Simulation summary

Calculations on Mn at the Σ3(112)[11̄0] symmetric tilt GB in fcc Cu (dopant on Cu site, 6.39 dopant atoms/nm²) with LDA + Landauer transport (remark: the same calculation in r2SCAN missed its lab check on pure metals' clean boundaries; what a magnetic solute adds depends strongly on the functional; may not be converged) yield a spin-up resistance-area product of 0.367 fΩ m² and an AR_↓ of 1.20 fΩ m².